DFT results

r2SCAN gives La2AgAuIn2Ga4 (C2) a shortest bond length from Au to its first coordination sphere of 2.492 Å and a longest center-to-vertex distance in the Au coordination polyhedron of 2.707 Å.
rVV10 gives GaCl2Br (C2/m, No. 12) a volume per atom of 29.9 A^3/atom.
PBEsol predicts that La2BiSb2 (Immm) has a volume per atom of 30.7 A^3/atom.
GFN1-xTB (tight binding) gives B2NP (Pmn21) (+3.6% shear strain between [100] and [010]) a calculated minimum direct band gap of 1.902 eV.
HSE12+SOC predicts that KCuF2 (I-42d, No. 122) has a calculated band gap Eg of 2.65 eV.
HSE06 gives CaAu2Ag2 (I4/mmm, No. 139) an electronic density of states near the Fermi level (within about 0.2 eV) of 0.311 states/eV per atom.
r2SCAN gives Zn2Al (C2/m) (remark: without LO-TO splitting) a highest optical phonon frequency at Γ of 282 cm-1.
PBEsol gives chalcopyrite CuGaS2 a formation energy from the elements of -0.62 eV/atom.